When Cd substituting for Al in In2Ga3AlN6 in P3m1 (1 in 4) is calculated with PBE, the substitution energy E_sub is 4.9 eV. When a substitutional Zn impurity at the Cd site in rock salt CdS (1/16 substitution) is calculated with PBEsol, the substitution energy E_sub is 0.1 eV.